First-principles data

r2SCAN+rVV10 predicts that Ba2ScGaSe5 in Cmc21 has a root-mean-square displacement of Ba along one axis at 298 K of 0.107 Å, a root-mean-square displacement of Sc along one axis at 298 K of 0.099 Å, a root-mean-square displacement of Ga along one axis at 298 K of 0.106 Å and a root-mean-square displacement of Se along one axis at 298 K of 0.103 Å.
r2SCAN predicts that Ag2CdSiSe2S2 in C2 has a root-mean-square displacement of Ag along one axis at 298 K of 0.209 Å, a root-mean-square displacement of Cd along one axis at 298 K of 0.150 Å, a root-mean-square displacement of Si along one axis at 298 K of 0.105 Å, a root-mean-square displacement of Se along one axis at 298 K of 0.139 Å and a root-mean-square displacement of S along one axis at 298 K of 0.131 Å.
r2SCAN gives NaNiIO6 in P312 a root-mean-square displacement of Na along one axis at 298 K of 0.115 Å, a root-mean-square displacement of Ni along one axis at 298 K of 0.068 Å, a root-mean-square displacement of I along one axis at 298 K of 0.066 Å and a root-mean-square displacement of O along one axis at 298 K of 0.086 Å.
r2SCAN gives BaSnTeO6 in P312 a root-mean-square displacement of Ba along one axis at 298 K of 0.094 Å, a root-mean-square displacement of Sn along one axis at 298 K of 0.073 Å, a root-mean-square displacement of Te along one axis at 298 K of 0.069 Å and a root-mean-square displacement of O along one axis at 298 K of 0.094 Å.
r2SCAN predicts that CaBi2PdO6 in R3 has a root-mean-square displacement of Ca along one axis at 298 K of 0.084 Å, a root-mean-square displacement of Bi along one axis at 298 K of 0.089 Å, a root-mean-square displacement of Pd along one axis at 298 K of 0.068 Å and a root-mean-square displacement of O along one axis at 298 K of 0.101 Å.
r2SCAN predicts that La(SeO4)F in C2/m has a root-mean-square displacement of La along one axis at 298 K of 0.094 Å, a root-mean-square displacement of Se along one axis at 298 K of 0.095 Å, a root-mean-square displacement of O along one axis at 298 K of 0.142 Å and a root-mean-square displacement of F along one axis at 298 K of 0.177 Å.
r2SCAN predicts that Ca2BiZnO5 in Cmc21 has a root-mean-square displacement of Ca along one axis at 298 K of 0.089 Å, a root-mean-square displacement of Bi along one axis at 298 K of 0.075 Å, a root-mean-square displacement of Zn along one axis at 298 K of 0.081 Å and a root-mean-square displacement of O along one axis at 298 K of 0.093 Å.
r2SCAN gives NiAs-type TiSb a root-mean-square displacement of Ti along one axis at 298 K of 0.085 Å and a root-mean-square displacement of Sb along one axis at 298 K of 0.079 Å.